Computed values

According to LDA, Al1 In1 Mg1 O6 Sn1 (space group R3) (remark: doubtful: it includes the strain energy of another functional's geometry) has a mixing energy relative to MgIn$_2$SnO$_6$ and MgAl$_2$SnO$_6$ in the R3 structure of 13.62 meV/atom.